Computed values

Calculations on orthorhombic Hf4N4OS (Cmmm, no. 65) with DFT (LDA) (remark: doubtful: the cell and its end members may not have kept one structure) yield an energy relative to the composition-weighted average of Hf2N2O and Hf2N2S in their I4/mmm forms of 65.58 meV atom⁻¹.